DFT results

Compound; Case; Functional; Remark; Initial-state In 1s binding energy relative to the average for indium in the defect-free film [eV]; In 1s binding energy shift in the initial-state approximation, relative to the same atom without the defect [eV]
amorphous InGaZnO_x (In/Ga/Zn molar ratio 5/1/6); "In atom (bonded to 5 O; 3.80 Å from the defect) at interstitial H (charge -1; as H on metal; nearest metals Zn at 1.6 Å, In at 2.0 Å, Zn at 2.4 Å, Zn at 2.6 Å and Zn at 3.2 Å)"; DFT (r2SCAN); "not checked against measurements; a learned potential made the glass; usually not the lowest form at this charge; includes a lasting rearrangement of the glass; without the cell's charged background, about 0.2 eV higher per unit of positive charge; with the core hole its sign may differ"; -0.07; -0.14
amorphous InGaZnO_x (In/Ga/Zn molar ratio 10/1/1); "In atom (bonded to 6 O; 3.28 Å from the defect) at an O vacancy holding one H (charge -1; as H on metal; the missing O was bonded to 4 In; nearest metals In at 2.0 Å, In at 2.0 Å, In at 2.5 Å, In at 2.5 Å and Zn at 3.4 Å)"; DFT (r2SCAN); "not checked against measurements; a learned potential made the glass; it may ionize in a larger cell; metals trap two of the electrons, and in HSE06 such forms are almost never as stable as charge +1; without the cell's charged background, about 0.2 eV higher per unit of positive charge; with the core hole its sign may differ"; 0.04; 0.07
amorphous In-Zn mixed oxide with a molar In-to-Zn ratio of 5:1; "In atom (bonded to 5 O; 3.45 Å from the defect) at an O vacancy (charge +2; the missing O was bonded to 3 In and 1 Zn; nearest metals Zn at 1.3 Å, In at 2.3 Å, In at 2.4 Å, In at 2.9 Å and Zn at 3.2 Å)"; DFT (r2SCAN); "not checked against measurements; a learned potential made the glass; includes a lasting rearrangement of the glass; without the cell's charged background, about 0.2 eV higher per unit of positive charge; with the core hole its sign may differ"; 0.45; -0.07
amorphous In-Ga mixed oxide with a molar In-to-Ga ratio of 3:1; "In atom (with a share of the trapped electrons; neighbours O at 2.10, 2.15 and 2.24 Å; nearest metal In at 2.95 Å; 3.26 Å from the defect) at interstitial H (charge -1; as a hydroxyl; nearest metals Ga at 2.3 Å, In at 2.7 Å, In at 2.8 Å, In at 2.9 Å and In at 3.1 Å)"; DFT (r2SCAN); "not checked against measurements; a learned potential made the glass; metals trap two of the electrons, and in HSE06 such forms are almost never as stable as charge +1; includes a lasting rearrangement of the glass; without the cell's charged background, about 0.2 eV higher per unit of positive charge; with the core hole its sign may differ"; 0.46; 0.20
amorphous In-Zn mixed oxide with a molar In-to-Zn ratio of 2:1; "In atom (bonded to 5 O; to 4 O without the defect; 2.83 Å from the defect) at interstitial H (charge -1; as a hydroxyl; nearest metals In at 2.6 Å, In at 2.8 Å, In at 2.8 Å, In at 2.8 Å and In at 3.2 Å)"; DFT (r2SCAN); "not checked against measurements; a learned potential made the glass; it may ionize in a larger cell; metals trap two of the electrons, and in HSE06 such forms are almost never as stable as charge +1; includes a lasting rearrangement of the glass; without the cell's charged background, about 0.2 eV higher per unit of positive charge; with the core hole its sign may differ"; 0.66; 0.09
amorphous In-Ga mixed oxide with a molar In-to-Ga ratio of 2:1; "In atom (bonded to 7 O; 3.79 Å from the defect) at an O vacancy holding two H (charge 0; as two H on metals; the missing O was bonded to 2 In and 2 Ga; nearest metals In at 1.9 Å, Ga at 2.1 Å, In at 2.1 Å, Ga at 2.9 Å and Ga at 3.4 Å)"; DFT (r2SCAN); "not checked against measurements; a learned potential made the glass; includes a lasting rearrangement of the glass; with the core hole its sign may differ"; -0.07; 0.09
amorphous In-Ga oxide (In:Ga = 1:1); "In atom (bonded to 6 O; 3.88 Å from the defect) at an O vacancy (charge 0; the missing O was bonded to 3 In and 1 Ga; nearest metals In at 1.6 Å, In at 2.0 Å, Ga at 2.4 Å, In at 2.4 Å and In at 3.7 Å)"; DFT (r2SCAN); "not checked against measurements; a learned potential made the glass; with the core hole its sign may differ"; -0.05; -0.03
amorphous InGaZnO_x (In/Ga/Zn molar ratio 3/1/2); "In atom (bonded to 5 O and 1 H; to 6 O without the defect; 2.23 Å from the defect) at an O vacancy holding one H (charge -1; as H on metal; the missing O was bonded to 3 In and 1 Ga; nearest metals In at 2.0 Å, Ga at 2.1 Å, In at 2.2 Å, In at 2.2 Å and Zn at 3.3 Å)"; DFT (r2SCAN); "not checked against measurements; a learned potential made the glass; it may ionize in a larger cell; metals trap two of the electrons, and in HSE06 such forms are almost never as stable as charge +1; without the cell's charged background, about 0.2 eV higher per unit of positive charge; with the core hole its sign may differ"; 0.18; 0.33
amorphous InGaZnO_x (In/Ga/Zn molar ratio 2/1/1); "In atom (bonded to 5 O; 3.17 Å from the defect) at an O vacancy holding one H (charge -1; as H on metal; the missing O was bonded to 3 In and 1 Zn; nearest metals Zn at 1.7 Å, In at 1.9 Å, In at 2.0 Å, In at 2.4 Å and Ga at 3.7 Å)"; DFT (r2SCAN); "not checked against measurements; a learned potential made the glass; it may ionize in a larger cell; metals trap two of the electrons, and in HSE06 such forms are almost never as stable as charge +1; without the cell's charged background, about 0.2 eV higher per unit of positive charge; with the core hole its sign may differ"; 0.48; -0.09
amorphous In-Ga-Zn oxide (In:Ga:Zn = 2:1:3); "In atom (bonded to 4 O; to 5 O without the defect; 2.75 Å from the defect) at an O vacancy (charge 0; the missing O was bonded to 2 In, 1 Ga and 1 Zn; nearest metals In at 1.7 Å, Zn at 1.9 Å, Ga at 2.1 Å, In at 2.7 Å and Zn at 3.7 Å)"; DFT (r2SCAN); "not checked against measurements; a learned potential made the glass; with the core hole its sign may differ"; 0.31; 0.07
amorphous InGaZnO_x (In/Ga/Zn molar ratio 5/1/3); "In atom (bonded to 6 O; 3.95 Å from the defect) at an O vacancy holding one H (charge +1; as H on metal; the missing O was bonded to 2 In and 2 Zn; nearest metals In at 1.9 Å, Zn at 2.0 Å, Zn at 2.4 Å, In at 2.6 Å and Ga at 3.5 Å)"; DFT (r2SCAN); "not checked against measurements; a learned potential made the glass; without the cell's charged background, about 0.2 eV higher per unit of positive charge; with the core hole its sign may differ"; -0.10; 0.10
amorphous InGaZnO_x (In/Ga/Zn molar ratio 3/2/1); "In atom (bonded to 6 O; 3.78 Å from the defect) at an O vacancy with one H 2.3 Å away (charge -1; as H on metal; the missing O was bonded to 2 In and 2 Ga; the metals nearest to the vacant site are In at 1.8 Å, Ga at 2.2 Å, In at 2.4 Å, Ga at 2.4 Å and In at 2.8 Å)"; DFT (r2SCAN); "not checked against measurements; a learned potential made the glass; metals trap two of the electrons, and in HSE06 such forms are almost never as stable as charge +1; without the cell's charged background, about 0.2 eV higher per unit of positive charge; with the core hole its sign may differ"; 0.27; 0.07